First-principles data

When intermetallic Ca$_6$MgTl (R-3m, rhombohedral) ((0001) biaxial strain, ε$_∥$ = +3%, ε$_⊥$ = 0) is calculated with SevenNet-l3i5 (machine-learned potential), the strain-induced change in total energy is 8.459 meV/atom and the mean biaxial stress (tension positive) is 1.218 GPa.
When intermetallic Pt$_2$ZnAg (P4/mmm, tetragonal) (-2% (001) biaxial strain) is calculated with DFT (PBEsol) (remark: doubtful), the D(E) averaged from about 0.2 eV below to about 0.2 eV above E$_F$ is 0.536 states/eV per atom, the mean magnitude of the group velocity on the Fermi surface is 5.116 10⁵ m/s and the strain-induced change in total energy is 8.326 meV/atom.
When GST124 (GeSb$_2$Te$_4$) (I-4m2, tetragonal) is calculated with DFT (PBE), the volume per atom is 32.2 Å3/atom.
Measurements on unstrained FeAs (MnP type, Pnma) find an ordered moment of 0.51 μB (for Fe, double helix). We ran DFT (PBEsol) on iron arsenide (FeAs) (Pnma, orthorhombic) (in the FeP lattice) and found that its maximum local spin moment is 0.525 Bohr magnetons.
When TiBiFe2O6 (R3) (uniaxially strained by +2.4% along [1-100]) is calculated with DFT (PBEsol) (remark: not the ground state), the total magnetic moment per atom is 0.90 μB/atom.
In the lab, CdSe (F-43m) shows a band gap of 1.7 eV (sphalerite, 300 K, direct). We ran DFT (PBEsol) on zinc-blende cadmium selenide (F-43m, cubic) and found that its theoretical smallest direct gap is 0.481 eV.
We ran DFT (r2SCAN) on RuCoNiGe6 (P3m1) (+1.8% shear strain between [1-100] and [0001]) and found that its D(E) averaged from about 0.2 eV below to about 0.2 eV above E$_F$ is 0.405 states/eV per atom.
When Hf2 S3 Se3 Ti1 (Cm, monoclinic) is calculated with r²SCAN+D3(BJ), the unit cell dimension a is 18.81 Å, the b lattice parameter is 3.620 Å, the c-axis lattice parameter is 5.992 Å, the ρ$_{calc}$ is 6.007 g/cc, the average nearest-neighbor distance is 2.523 Å and the conventional unit cell angle β is 90.39 deg.
When Ga$_4$As$_3$ (gallium arsenide) (R-3m, rhombohedral) is calculated with PET-OMat-S (machine-learned potential), the C$_{44}$ is 6.87 GPa, the polycrystalline Poisson's ratio ν (Hill average) is 0.446, the isotropic aggregate V$_P$ is 3.193 km/s, the polycrystalline transverse sound velocity is 0.999 km/s and the θ$_D$ from elastic constants is 124.8 K.
When Sc2GaN3 (I4/mmm) is calculated with DFT (r2SCAN) (remark: doubtful: it includes the strain energy of another functional's geometry), the enthalpy of formation is -1.49 eV/atom.
When Cs1 La1 Se1 Te1 (Pmm2, orthorhombic) is calculated with DFT (LDA), the volume per atom is 49.2 Å3/atom.
When ferroelectric LiTaO3 (R3c) (+2.4% biaxial strain in the (0001) plane, other dimensions held) is calculated with GLLB-SC (remark: doubtful), the hole conductivity effective mass (directional harmonic mean) is 2.791 mₑ.
When ordered Cd$_{0.5}$Zn$_{0.5}$Te (P3m1, trigonal) is calculated with SevenNet-0 (machine-learned potential), the volume per atom is 32.8 Å3/atom.
When a two-dimensional crystal of Se1 Te1 W1 (+1.5% uniaxial strain along the shortest lattice vector) is calculated with DFT (PBE), the theoretical VBM–CBM gap is 0.00 eV.
We ran DFT (r2SCAN) on Ta$_2$TiVC$_4$ (tantalum titanium vanadium carbide) (P2/m, monoclinic) and found that its theoretical VBM–CBM gap is 0.00 eV.
We ran MS2 on a two-dimensional crystal of TaMoSe$_4$ (tantalum molybdenum selenide) (ε$_{biax}$ = +2.4% in plane) and found that its workfunction is 5.63 eV.